Calculated properties

- SiO2/relaxed Si0.25Ge0.75(001), O atom (bonded to 2 Si at 1.62 to 1.68 Å with an angle of 161°; 3.4 Å from the defect's centre; 1.8 Å into the amorphous SiO2 from the interface) at a Ge dangling bond (backed by two Ge and one Si) (charge -1; 0.1 Å into the Si0.25Ge0.75 from the interface) in a stack: PBEsol ΔSCF on HSE06 geometries (remark: atoms' shifts narrowly missed their lab check; one small model of the interface; the alloy is an ordered stand-in) EB − ⟨EB⟩ for O 1s (average taken inside the amorphous SiO2 without the defect) -1.11 eV, initial-state O 1s CLS vs. the mean line of the defect-free a-SiO2 interior -0.38 eV, core-hole screening part of the oxygen 1s XPS peak shift from the mean position inside the defect-free amorphous SiO2 layer -0.73 eV
- gas-phase dissociative electron attachment e⁻ + B(NH2)(NHtBu)2 → B(NHtBu)2⁻ + NH2: B2GP-PLYP-D3(BJ)//ωB97X-D3(BJ) (remark: not checked against measurements) reaction threshold energy from thermochemistry at 0 K 4.98 eV
- half-monolayer (2×1) phase of O in triply coordinated sites on Mo(110), P atom (in C4H10O3P; bonded to 3 O and C) of reacted BuPO3H2 (split into C4H10O3P (on Mo) and H (on O)), at a coverage of 0.55/nm²: r²SCAN ΔSCF on r²SCAN+rVV10 geometries (remark: its lab check passed, but had no case like this; other products may be lower) P 2p3/2 binding energy (referenced to the Fermi level, calibrated to one measured line) 133.57 eV
- Si on C's site near the interface of nitrided SiO2 on the polar faces of 4H-SiC, 3.1 Å into the 4H-SiC from interface 2, the C face, (000-1), of 4H-SiC against nitrided SiO2, at a site bonded to 4 Si: hybrid DFT (HSE06) (remark: one site in one model; a metastable level; includes a wider rearrangement of the stack; not converged with the cell's size; this method missed its lab check) Fermi level above the 4H-SiC VBM at which charge states +4 and +3 have equal formation energy 0.29 eV, E_CBM − ε(+4/+3) in 4H-SiC 2.85 eV, Et − Ev (+4/+3), a-SiO2 2.59 eV, E_CBM(a-SiO2) − ε(+4/+3) 4.88 eV
- β-Ga2O3, Li–Li complex (Li_Ga–Li_i), charge -1, on the Ga site with 6 O at 1.94 to 2.08 Å, atom: O with 2 Ga at 1.79 Å and 1 Li at 1.83 Å, 1.8 Å from the defect: r²SCAN ΔSCF (remark: such values missed their lab check) O 1s XPS chemical shift vs. the equivalent site in the defect-free crystal -1.26 eV, O 1s binding energy minus its site-averaged value in the defect-free lattice -1.14 eV, initial-state term of ΔEB(O 1s) (defective minus perfect crystal, same site) -1.39 eV, screening contribution to the O 1s binding-energy shift with respect to the corresponding site in the pristine crystal 0.13 eV
- gaseous MoF2Cl2, name: dichlorodifluoromolybdenum: binary-encounter-Bethe (BEB) theory on G0W0 levels//ωB97X-D3(BJ) (remark: not checked against measurements) peak total electron-impact ionisation cross-section 13.3 Å², position of the maximum in the electron ionisation cross-section 84 eV
- polar orthorhombic (Pca21) ZrO2 with Sn on 6.25% of the cation sites, (001) film, +2% biaxial strain, Zr30Sn2O64 SQS cell, homogeneous polarization switching via the tetragonal phase: DFT-PBEsol (remark: not checked against measurements; the tetragonal structure is no minimum here, so the path may pass by others) ΔE between final and initial polarization states, E_final − E_initial, with dopants kept on their original sites 1.8 meV per formula unit, spontaneous polarization Ps (half the switched charge along c) 42.9 μC cm⁻²
- baddeleyite-type HfO2, F–La complex (F_O–La_Hf), charge +1, spin 1/2, on the O site with 3 Hf at a mean 2.08 Å, about C1 symmetry, nucleus: La with 6 O at 2.28 to 2.43 Å and 1 F at 2.32 Å, part of the defect, 2.35 Å from the atom with the most spin: hybrid DFT (HSE06) (remark: the isotropic part lacks core polarization) smallest-magnitude principal value of the ¹³⁹La hyperfine tensor 80.8 MHz, lanthanum-139 principal hyperfine constant A2 (second largest in magnitude) 81.6 MHz, largest-magnitude principal value of the ¹³⁹La hyperfine tensor 203 MHz
- rock salt AlN with Fe on 4.17% of the cation sites, stress-free, one quasi-random Al46Fe2N48 cell: r²SCAN+rVV10 (remark: this method missed its lab check) energy above the wurtzite phase 305.5 meV per formula unit
- amorphous Ga-Zn oxide (Ga:Zn = 2:1), O atom (bonded to 3 Ga; 3.43 Å from the defect) at an O vacancy (charge +2; the missing O was bonded to 3 Ga; nearest metals Ga at 2.5 Å, Ga at 3.3 Å, Zn at 3.3 Å, Zn at 3.4 Å and Ga at 3.5 Å): DFT (r2SCAN) (remark: such values missed their lab check; a learned potential made the glass; includes a lasting rearrangement of the glass) nuclear quadrupole coupling constant C_Q of ¹⁷O 6.90 MHz, asymmetry ηQ of the quadrupole coupling tensor 0.24
- PdSi (Pnma), free-standing 0.64 nm diameter [100] nanowire, 12-atom Pd6Si6 repeat unit: DFT (r2SCAN) (remark: not checked against measurements) per-atom excess energy E_exc vs. bulk (0 K) 0.825 eV per atom, energy relative to bulk, normalised to the nominal surface area (T = 0 K) 1.42 J m⁻²
- hydroxylated m-ZrO2(-111) at a bridging OH coverage of 4.5 nm⁻², C atom (bonded to 2 H, C and Zn) of intact adsorbed ZnEt2, at a coverage of 0.75/nm²: HSE06 ΔSCF on r²SCAN+rVV10 geometries (remark: not checked against measurements; a bond of the surface opens) core-level binding-energy shift of C 1s with respect to C bonded to 2 H, C and Zn in ZnEt2 vapor -1.50 eV
- low-cristobalite SiO2(101) carrying 4.9 single silanol (≡Si–OH) sites per nm², etch step (*O)3SiBr + HCl(g) → (*O)2SiBrCl + *OH (HCl breaking the Si-O back bond), 1.63 nm² slab model: transition-state theory on HSE06-D3(BJ)//r²SCAN+rVV10 (remark: r2SCAN+rVV10 missed its lab check on barriers) base-10 logarithm of the first-order rate constant in s⁻¹ for reaction of the adsorbed reactant at 25 °C -20.4, base-10 logarithm of the first-order rate constant in s⁻¹ for reaction of the adsorbed reactant at 250 °C -6.5, base-10 logarithm of the first-order rate constant in s⁻¹ for reaction of the adsorbed reactant at 600 °C 0.9
- dimerized Si0.5Ge0.5(100)-2×1 with one H adsorbed at each end of every dimer, reaction Si-H* + AlCl3 → Si-AlCl2* + HCl (ligand exchange on a hydrogen-ended surface), lateral cell area of 1.22 nm²: ωB97M-V//r²SCAN+rVV10 with a CCSD(T) cluster correction (remark: not checked against measurements; one random arrangement of the alloy) Ea (relative to the adsorbed state) 1.70 eV, ETS − E(separated reactants) 0.89 eV, reverse barrier from the adsorbed products 0.32 eV, overall energy barrier including desorption (largest rise from any state to a later one) 1.73 eV
- the gas-phase dissociation Cr(CO)5(SMe2)⁺ → Cr(CO)4(SMe2)⁺ + CO: ωB97M-V//ωB97X-D3(BJ) (remark: not checked against measurements; far from the other functionals; the double hybrid and the other functionals disagree; a ground state's spin is unsure) D(0 K) 1.22 eV
- MgO (Fm-3m), B on Mg's site next to Sc on Mg's site, charge -1, spin 1/2, about Cs symmetry, nucleus: O with 5 Mg at 1.98 to 2.06 Å, 3.23 Å from the atom with the most spin: hybrid DFT (HSE06) p-orbital spin population in the atom's PAW sphere 0.009 electrons
- gaseous SnH2(NCMe), name: (acetonitrile)dihydridotin: binary-encounter-Bethe (BEB) theory on G0W0 levels//ωB97X-D3(BJ) (remark: not checked against measurements) electron-impact ionisation rate coefficient for Maxwellian electrons at kT = 2 eV 1.3e-15 m³/s, electron-impact ionisation rate coefficient for Maxwellian electrons at kT = 3 eV 6.7e-15 m³/s, electron-impact ionisation rate coefficient for Maxwellian electrons at kT = 5 eV 3e-14 m³/s, electron-impact ionisation rate coefficient for Maxwellian electrons at kT = 10 eV 1.1e-13 m³/s
- RuAl (Pm-3m), randomly placed In atoms on Ru sites, 11.8 per 100 lattice sites, or 24% of the Ru sites: DFT-PBEsol typical In–In NN distance 3.25 Å, typical dNN(In→Ru) 2.87 Å, typical dNN(In→Al) 2.69 Å, typical Ru–Ru NN distance 3.03 Å, typical dNN(Ru→Al) 2.50 Å, typical Al–Al NN distance 2.78 Å
- SiH3SiH2_ad on the NiSi(111) facet terminated by both Ni and Si and already bearing Cl adatoms at an areal density of 6.9 nm⁻², lateral cell area: 1.16 nm²: r²SCAN+rVV10//rev-vdW-DF2 (remark: the same calculation in rev-vdW-DF2 missed its lab check on clean surfaces) E_form using SiH4 gas and H2 gas as references -0.75 eV, change in adsorption energy relative to the clean surface (positive = weaker binding) 0.32 eV
- gas-phase oxidative addition Rh(EtCp) + CH3CH2I → Rh(C2H5)(EtCp)I: ωB97X-D3(BJ) internuclear distance R(C-I) of the ruptured bond in the reaction product 3.30 Å, C–I Mayer bond order in the product (broken bond) 0.00, d(Rh–C) of the new bond in the product 2.03 Å, Mayer bond order between the newly bonded Rh and C atoms in the product 0.91, d(Rh–I) of the new bond in the product 2.62 Å, Mayer bond order between the newly bonded Rh and I atoms in the product 0.85
- HfO2/SiO2/Si0.75Ge0.25(001) (channel strained to Si), Si atom (bonded to 1 H at 1.48 Å, 2 Si at 2.32 to 2.33 Å and 1 Ge at 2.38 Å; bonded to the added H; 1.6 Å into the Si0.75Ge0.25 from the Si0.75Ge0.25/SiO2 interface at the channel's upper face) at a Si vacancy with added 2 H (charge -1; spin moment 1 μB; 2.5 Å into the Si0.75Ge0.25 from the Si0.75Ge0.25/SiO2 interface at the channel's upper face) in a stack: HSE06 ΔSCF (remark: atoms' shifts narrowly missed their lab check; one small model of the interface; the alloy is an ordered stand-in; the mean of any spin-split line; the frozen core made Si's shifts 12% too large in test molecules) Si 2p XPS peak shift towards higher binding energy from the mean peak position inside defect-free Si0.75Ge0.25 -0.43 eV
- normal spinel Al2MgO4, Ag at an interstitial site (Ag_i): r²SCAN with HSE06 band edges (remark: a lower state may be missing; less sure for a partly filled d or f shell; an unsure finite-size correction; the host's gap may be too narrow) trap level Et − Ev (3+/2+) 1.07 eV, trap depth Ec − Et (3+/2+) 6.11 eV
- ZnO, Zn-site Tc, charge +2, spin 1/2, about Cs symmetry, nucleus: Zn with 4 O at 1.97 to 2.02 Å, 3.42 Å from the atom with the most spin: hybrid DFT (HSE06) (remark: the ground state is unsure; the isotropic part lacks core polarization) principal component of A(⁶⁷Zn) with the smallest absolute value 6.64 MHz, ⁶⁷Zn HFC tensor eigenvalue of intermediate magnitude 6.74 MHz, ⁶⁷Zn principal hyperfine coupling constant (largest in magnitude) 8.13 MHz
- protolytic elimination of HBr from ScHBr2 + H2 to form ScH2Br in the gas phase: collision-limit rate theory on PW6B95-D3(BJ)//ωB97X-D3(BJ) (remark: the same calculation in ωB97M-V missed its lab check on rates; no saddle was found, and the real rate may be far lower) log10 of an upper limit on the rate constant (cm³ molecule⁻¹ s⁻¹) at 100 °C in the high-pressure limit -39.1, log10 of an upper limit on the rate constant (cm³ molecule⁻¹ s⁻¹) at 200 °C in the high-pressure limit -32.5, log10 of an upper limit on the rate constant (cm³ molecule⁻¹ s⁻¹) at 300 °C in the high-pressure limit -28.2, log10 of an upper limit on the rate constant (cm³ molecule⁻¹ s⁻¹) at 400 °C in the high-pressure limit -25.2